AgAl3 [P4/mmm], cadmium-for-aluminum substitution (next to 4 Ag and 8 Al), -1% (001) epitaxial strain, dopant fraction 1/24 | DFT-PBE (remark: doubtful) | density of states within about 0.4 eV of the Fermi energy: 0.338 states/eV per atom